Calculated properties

a-InGaZnO (In:Ga:Zn = 4:2:3), O atom (bonded to 2 In and 1 Ga; 3.21 Å from the defect) at an O vacancy holding one H (charge -1; as H on metal; the missing O was bonded to 2 In and 1 Ga; nearest metals In at 1.8 Å, In at 1.8 Å, Ga at 2.1 Å, In at 3.1 Å and Ga at 3.2 Å) | DFT-r2SCAN (remark: such values missed their lab check; a learned potential made the glass; it may ionize in a larger cell; metals trap two of the electrons, and in HSE06 such forms are almost never as stable as charge +1) | ¹⁷O quadrupole coupling C_Q (eQV_zz/h) 1.84 MHz | quadrupole asymmetry parameter η 0.68
amorphous In-Zn-O with In:Zn = 5:1, O atom (bonded to 4 In; 2.61 Å from the defect) at interstitial H (charge -1; as H on metal; nearest metals In at 1.8 Å, In at 2.2 Å, In at 2.8 Å, In at 3.0 Å and In at 3.3 Å) | DFT-r2SCAN (remark: such values missed their lab check; a learned potential made the glass; the structure isn't a minimum in HSE06; usually not the lowest form at this charge) | ¹⁷O quadrupole coupling C_Q (eQV_zz/h) 3.15 MHz | quadrupole asymmetry parameter η 0.40